Computed values

According to TPSSh, Ga₂AlP₂Sb (No. 8) (ε_biax = +1% in the (100) plane) has a calculated lowest direct bandgap of 1.506 eV.
According to r2SCAN, ZrZnF₆ (No. 148) (ε_[0001] = -1.6%, uniaxial) has a calculated lowest direct bandgap of 6.783 eV.